Calculated properties

c-diindium trioxide, iron interstitial (Fe_i), charge state +3, 5 unpaired electrons | HSE06 (partly with r²SCAN force constants) + T-matrix (remark: not checked against measurements; the defect's scattering is probably a little low; a charged defect's resonance can depend on the cell's size; leaves out scattering by the defect's spin or reorientation) | lowest resonance frequency of phonon scattering from scattering phase shifts, sharp and broad resonances alike: 1.4 THz
a-HfO2 (6.7 OH/nm²), band of the Hf-O stretch of OH bonded to two Hf (one mode per cell) at the reacting site before the step O-H* + O-HfCl3* → (O)2HfCl2* + HCl (earlier: HfCl4 binds at O-H and loses Cl as HCl), 1.2 nm² supercell | DFT (PBEsol) (remark: one small patch, and a learned potential made the glass) | average bond length for the stretching mode: 2.098 Å
clean Ir(111), band of the bend of CH bonded to two C and Ir (mixed with the C-C stretch of CH bonded to two C and Ir; the 4th highest in wavenumber of 5 such; 4 modes per cell) at the reacting site after the step RuCp2 → Ru(C5H5)* + C5H5*, 1.0 nm² supercell | r²SCAN+rVV10 (remark: not checked against measurements; the product may have lower forms) | integrated IR absorption intensity per cell, polarised along the surface normal: 0.1 km/mol
wurtzite GaN in P63mc, Sc on Ga's site next to a vacancy of Ga, charge -1, spin 1, about Cs symmetry, nucleus: Sc with 4 N at 1.97 to 2.16 Å, part of the defect, 4.56 Å from the atom with the most spin | hybrid DFT (HSE06) (remark: transition-metal guests' couplings missed their lab check) | ⁴⁵Sc HFC principal component Aii (smallest by absolute value): 0.60 MHz | intermediate-magnitude principal value of the ⁴⁵Sc hyperfine tensor: -0.95 MHz | eigenvalue of the hyperfine matrix A(⁴⁵Sc) with the largest absolute value: -1.36 MHz | core-polarization contribution to the ⁴⁵Sc isotropic hyperfine coupling constant: -0.16 MHz
indium gallium zinc oxide (InGaZnO4) in P2/m, No. 10, tungsten incorporated on the indium sublattice next to interstitial oxygen (W_In–O_i), ordered-cation cell, In site, coordination number 6 (O), d_avg = 2.19 Å, M = 1 μB (q = +2), M = 0 μB (q = +1), metastable at q = +2 | HSE06 + one-dimensional multiphonon theory (remark: one charge is never the lowest (negative U); other routes probably dominate; such values missed their lab check badly, and real capture can be far faster) | direct multiphonon-emission cross section for valence-band hole capture at 150 K, q = +1: 2.5e-24 cm² | direct multiphonon-emission cross section for valence-band hole capture at 450 K, q = +1: 1.1e-20 cm² | nonradiative hole capture coefficient at room temperature, direct multiphonon emission, for a centre initially in charge state +1: 7.5e-15 cm³/s | activation energy of the hole capture cross section near 300 K for charge state +1: 0.18 eV
rhodium aluminide (RhAl) in Pm-3m, No. 221, iron diffusion by exchange with a vacancy, replacing aluminum, with an aluminum-site vacancy as its partner | DFT (r2SCAN) (remark: not checked against measurements; activation energies built on it missed their lab check) | Em (3D): 2.56 eV | peak energy of the highest impurity–vacancy exchange step, measured from the most strongly bound impurity–vacancy pair: 2.56 eV
2×1-reconstructed Ge(100) slab with both atoms of every dimer singly H-terminated, O atom (bonded to 2 Ge of the surface) of reacted RuO4 (split into GeHO3Ru (with GeH from the slab, on Ge) and O (on Ge)), areal coverage of 0.78 per square nanometer | r²SCAN ΔSCF on r²SCAN+rVV10 geometries (remark: its lab check passed, but had no case like this; other products may be lower) | O 1s binding energy (referenced to the vacuum level of the adsorbate-free surface, calibrated to one measured line): 534.36 eV
Al2O3/Al0.25Ga0.75N(0001) with Ga_Al near the interface, 4.8 Å into the amorphous Al2O3 from interface 1, the Ga face, (0001), of Al0.25Ga0.75N against Al2O3, at a site bonded to 4 O, Fermi level at the VBM of Al0.25Ga0.75N, against α-Ga and fcc Al | DFT (r2SCAN) (remark: one site in one model; not checked against measurements) | formation energy of the defect with charge q = 0: 2.82 eV | formation energy of the defect with charge q = -1: 6.34 eV | formation energy of the defect with charge q = -2: 9.24 eV
the reaction BH2OC(CH3)(CHC(CH3)(O))* → acac* + BH2* on Ni(111), acac: acetylacetonate | harmonic transition-state theory on r²SCAN+rVV10//rev-vdW-DF2 (remark: the same calculation in rev-vdW-DF2 missed its lab check on barriers; a lower, chelated state may have been missed) | base-10 logarithm of the forward reaction rate constant in s⁻¹ at 200 °C: 4.7 | base-10 logarithm of the forward reaction rate constant in s⁻¹ at 300 °C: 6.2 | base-10 logarithm of the forward reaction rate constant in s⁻¹ at 400 °C: 7.3
pristine monoclinic ZrO2(-111), Br atom (in Br3Si; bonded to Si, and to Zr of the surface) of reacted SiBr4 (split into Br3Si (on O and Zr) and Br (on Zr)), areal coverage of 0.75 per square nanometer | r²SCAN on r²SCAN+rVV10 geometries (remark: other products may be lower) | atoms-in-molecules (AIM) charge on Br in the ground state: -0.66 e | final-state Bader charge of Br, including the core-hole charge: 0.06 e | screening electrons gained by the adsorbate with the core hole (Bader count, which overstates charge transfer): 0.15
amorphous In-Ga-Zn oxide (In:Ga:Zn = 1:4:1), O atom (of a hydroxyl; neighbours In at 2.08 Å (which has 5 O), Ga at 2.13 Å (5 O), In at 2.36 Å (6 O); H at 0.965 Å; 0.97 Å from the defect) at interstitial H (charge -1; as a hydroxyl; nearest metals Ga at 2.5 Å, Ga at 2.7 Å, In at 2.7 Å, In at 2.7 Å and Zn at 2.8 Å) | HSE06 ΔSCF on r²SCAN geometries (remark: a learned potential made the glass; metals trap two of the electrons, and in HSE06 such forms are almost never as stable as charge +1; includes a lasting rearrangement of the glass; without the cell's charged background, about 0.2 eV higher per unit of positive charge) | core-electron binding energy shift ΔCEBE of O 1s from the O mean in the defect-free film: 1.28 eV
silicon carbodiimide nitride (Si2CN4) in Aea2, No. 41, gadolinium incorporated on the carbon sublattice (Gd_C) | DFT (r2SCAN) | N_unpaired (excluding 4f, q = +3): 0.0 | N_unpaired (excluding 4f, q = +2): 1 | N_unpaired (excluding 4f, q = +1): 0.0 | N_unpaired (excluding 4f, q = 0): 1 | N_unpaired (excluding 4f, q = -1): 0.0
single chlorine atom on a suspended graphene membrane with one carbon atom missing | RPBE-D3(0) on r²SCAN+rVV10 geometries (remark: r2SCAN+rVV10 missed the one such barrier measured; partly strain, at r2SCAN+rVV10's lattice constant) | energy at the transition state for passing through, with respect to adsorption on the pristine sheet: 2.43 eV
(10-10) face of beta-Si3N4 bearing 4.5 NH2 and 4.5 NH species per square nanometre, adsorbed atomic O, areal coverage of 0.76 per square nanometer | r²SCAN on r²SCAN+rVV10 geometries (remark: at best metastable, as a reacted form is lower; a bond of the surface opens) | adsorbate-induced VL shift vs. the surface before adsorption: -0.07 eV
Hf0.5Zr0.5O2 in the tetragonal P42/nmc structure with Eu replacing 12.5% of the cations, charge-balanced by vacancies on 3.12% of the O sites, unstressed, disorder represented by a single Hf14Zr14Eu4O62 quasirandom cell | r²SCAN+rVV10 (remark: the tetragonal cell is distorted, and is tetragonal only on average; nearer to cubic than to tetragonal) | unit-cell volume per cation site: 33.91 Å³
sphalerite (zinc monosulfide), sulfur vacancy next to the sulfur vacancy (V_S–V_S), charge +2, atom: Zn with 3 S at 2.23 to 2.26 Å, 2.9 Å from the defect | PBEsol ΔSCF on r²SCAN geometries (remark: such values missed their lab check, which had only other elements) | Zn 2p XPS chemical shift relative to the defect-free host: 1.32 eV
tin(IV) oxide (SnO2) in P4_2/mnm, No. 136, rutile-type, pulled along [110] with all other stress components at zero | DFT (PBEsol) (remark: past the first instability in r2SCAN) | true axial stress σt under 10% tensile strain: 21.8 GPa | true axial stress σt under 12.5% tensile strain: 23.6 GPa | true axial stress σt under 15% tensile strain: 24.2 GPa | true axial stress σt under 17.5% tensile strain: 23.6 GPa | true axial stress σt under 20% tensile strain: 22.5 GPa
the reaction Co(CH3CH(CH2)NC(CH3)NCH(CH3)CH3)(iPr-amd)* → Co(iPr-amd)* + CH3CH(CH2)NC(CH3)NCH(CH3)CH3* on Co(0001), iPr-amd: N,N'-diisopropylacetamidinate | rev-vdW-DF2 (remark: the barrier may be far too high, as the path may not begin at the reactant's lowest pose) | cobalt-nitrogen distance in the activated complex (bond being broken): 2.56 Å | ν_imag of the transition state (magnitude, slab frozen): 87 cm-1 | q_ads(TS), net Bader charge: -0.75 e | ZPE correction to Ea,fwd: -0.04 eV
single molybdenum adatom on Al(111) whose surface layer is a quarter Cu | r²SCAN+rVV10 (remark: functionals disagree on its spin; the added element's arrangement is assumed) | adatom–Al bond length (shortest) at the lowest-barrier diffusion transition state: 2.51 Å | adatom height at the transition state of the easiest hop, relative to the clean surface's outermost atom: 1.81 Å | absolute value of the Hirshfeld-projected spin moment on the adatom, easiest-hop TS: 3.32 Bohr magnetons
reaction OH* → H* + O* on Ru/Si-terminated CsCl-type RuSi(110) precovered with 10.3 O per nm², 0.97 nm² surface supercell | rev-vdW-DF2 (remark: the layer has a lower arrangement that the search missed; the surface itself rearranges; counts from the reactant's rearranged layer; may include a further rebuilding of the surface; the barrier may be too low, as DFT didn't follow the whole path) | oxygen-hydrogen distance in the activated complex (bond being broken): 1.59 Å | ν_imag of the transition state (magnitude, slab frozen): 534 cm-1 | q_ads(TS), net Bader charge: -1.24 e | ZPE correction to Ea,fwd: -0.16 eV
post-reaction complex of the silylation RhCl3 + SiHCl3 → Rh(SiCl3)Cl2 + HCl in the gas phase, calculated as a singlet | PBE0-D3(BJ)//ωB97X-D3(BJ) (remark: not checked against measurements; a ground state's spin is unsure) | enthalpy minus the summed enthalpies of the isolated reactants, all at 298 K: -157.7 kJ/mol
amorphous In-Ga-Zn oxide (In:Ga:Zn = 2:1:2), O atom (neighbours Ga at 1.88 Å (which has 4 O), In at 2.06 Å (5 O), In at 2.30 Å (6 O); 2.24 Å from the defect) at an O vacancy (charge +2; the missing O was bonded to 2 In and 1 Ga; nearest metals Ga at 2.0 Å, In at 2.2 Å, In at 2.5 Å, Ga at 3.3 Å and Zn at 3.6 Å) | HSE06 ΔSCF on r²SCAN geometries (remark: not checked against measurements; a learned potential made the glass; includes a lasting rearrangement of the glass; without the cell's charged background, about 0.2 eV higher per unit of positive charge) | core-electron binding energy shift ΔCEBE of O 1s from the O mean in the defect-free film: 0.27 eV
a-InGaZnO (In:Ga:Zn = 3:2:1), Ga atom (bonded to 4 O at 1.81 to 1.91 Å), pristine structure from quench run 8 | LAK on r²SCAN geometries (remark: such values missed their lab check; a learned potential made the glass) | ⁷¹Ga QCC (C_Q): 21.6 MHz
reaction Rh(EtCp)(chd)* → Rh(chd)* + (EtCp)* on Rh(111) precovered with 1.3 (EtCp) per nm², 1.57 nm² cell, chd: 1,3-cyclohexadiene | harmonic transition-state theory on r²SCAN+rVV10//rev-vdW-DF2 (remark: the same calculation in rev-vdW-DF2 missed its lab check on clean surfaces' barriers; the path may rise further; any barrier to entering the layer is left out; only an estimate, as no saddle converged; the slab's lower magnetic state isn't used; may be too fast, as any rise to the separated fragments isn't counted) | log10 γ (reaction probability per gas-phase collision with the surface, no blocking by the layer, 300 °C): 0.0
hydroxylated α-Al2O3(0001), with 15.3 bridging OH per nm², reaction W(CO)6 → W(CO)5* + CO (neutral ligand's displacement), 1.37 nm² cell | r²SCAN+rVV10 (remark: not checked against measurements; a lower path may exist) | activation energy with respect to the adsorbed reactant: 1.64 eV | ΔETS with reactants at infinite separation as reference: 1.19 eV | reverse barrier height with respect to the products in their adsorbed state: 0.80 eV | ΔE‡_overall, largest rise from any state to a subsequent one, desorption step included: 1.64 eV
α-cristobalite SiO2 (101) with silanol number αOH = 4.9 nm⁻² (single silanols), O atom (in C10H28GeO2SbSi2; bonded to C and Ge; accepting an H bond from O; one of 2 alike) of the adsorbed product of the step O-Ge(OEt)3* + Sb(SiMe3)3 → O-Ge(OEt)2(Sb(SiMe3)2)* + SiMe3(OEt) (earlier: Ge(OEt)4 binds at O-H and loses OEt as EtOH), areal coverage of 0.61 per square nanometer | PBEsol ΔSCF on r²SCAN+rVV10 geometries (remark: its lab check passed, but had no case like this; the product may have lower forms; less sure, as electrons probably drifted into a level that the hole pulls down) | O 1s binding energy (referenced to the vacuum level of the adsorbate-free surface, calibrated to one measured line): 537.60 eV | O 1s chemical shift referenced to the substrate's own O 1s line: -0.34 eV
a-InGaZnO (In:Ga:Zn = 2:3:1), O atom (bonded to 1 In and 2 Ga at 1.83 to 2.16 Å), pristine structure from quench run 5 | LAK on r²SCAN geometries (remark: such values missed their lab check; a learned potential made the glass) | ¹⁷O quadrupole coupling C_Q (eQV_zz/h): 4.21 MHz
cleavage of the Zr–O bond by aqueous OH⁻ in the Zr(OH)3-OZr(OH)3 cluster model of ZrO2, explicit solvation by 6 extra waters, 1 molar etchant, hydrolytic mechanism | PBE0-D3(BJ)/SMD//B3LYP-D4 (remark: this method missed its lab check; includes the metal's uptake of water; the metal may hold too few waters; forms with a further bridge, which can be much lower, were left out) | G_rel of the reactant complex (RC) at 25 °C, with the infinitely separated reactants set to zero: -96.8 kJ/mol | ΔG(separated reactants → TS) at 25 °C for Zr–O rupture: -59.5 kJ/mol | Gibbs free energy of the product complex relative to the separated reactants at 25 °C: -80.7 kJ/mol
In-Ga-O in the amorphous phase (In:Ga at. ratio 3:1), O atom (bonded to 2 In and 1 Ga; to 3 In and 1 Ga without the defect; 2.75 Å from the defect) at an O vacancy holding one H (charge +1; as H on metal; the missing O was bonded to 3 In and 1 Ga; nearest metals In at 2.1 Å, In at 2.1 Å, Ga at 2.4 Å, In at 2.6 Å and In at 3.6 Å) | DFT (r2SCAN) (remark: not checked against measurements; a learned potential made the glass; without the cell's charged background, about 0.2 eV higher per unit of positive charge; with the core hole its sign may differ) | O 1s BE shift (initial state only) vs. mean O BE of the defect-free film: 0.43 eV | ΔEB(O 1s, initial state) with respect to the same site in the defect-free cell: 0.08 eV
SiClI2* → SiClI* + I* on the Sc/Si-terminated ScSi(010) surface (lattice constants c < a < b) | r²SCAN+rVV10//rev-vdW-DF2 (remark: the same calculation in rev-vdW-DF2 missed its lab check; further bonds break past the saddle) | activation barrier relative to the adsorbed reactant: 0.05 eV
Zn–O cleavage by H3PO4(aq) in Zn(OH)(H2O)2–OSn(OH)3 (In, Ga, Zn or Sn oxide model cluster, e.g. for IGZO or ITO), 3 additional explicit waters, etchant concentration 1 mol/L, via initial coordination of the entering group to the metal | LC-ωPBE-D3(BJ)/SMD//B3LYP-D4 (remark: this method missed its lab check; the metal has fewer neighbors than in many solids, so may react far more easily than its film; the metal may hold too few waters; ωB97M-V's barriers on metals are below measured ones; forms with a further bridge, which can be much lower, were left out) | Gibbs free energy barrier at 25 °C (largest rise from the reactants or any preceding minimum): 13.5 kJ/mol | log10 of the reaction rate per bond in 1/s from the Eyring equation at 25 °C with 1 M etchant: 10.4
SiO2/Si0.75Ge0.25(001) with the substrate at its relaxed lattice constant, O atom (bonded to 2 Si at 1.60 to 1.63 Å with an angle of 133°; 3.3 Å from the defect's centre; 1.3 Å into the amorphous SiO2 from the interface) at a Ge dangling bond (backed by three Si) (charge 0; spin moment 1 μB; 0.6 Å into the Si0.75Ge0.25 from the interface) in a stack | hybrid DFT (HSE06) (remark: one small model of the interface; the alloy is an ordered stand-in) | ground-state IAO charge of O: -0.91 e